First-principles data

Crystal; Case; Method; Remark; Quadrupole coupling C_Q of ⁷¹Ga [MHz]
a-InGaZnO4 cooled at a rate of 3 × 10¹² K/s; Ga atom (bonded to 4 O at 1.81 to 1.88 Å), no defects, quench #2; LAK on r2SCAN geometries; "such values missed their lab check; a learned potential made the glass"; 18.6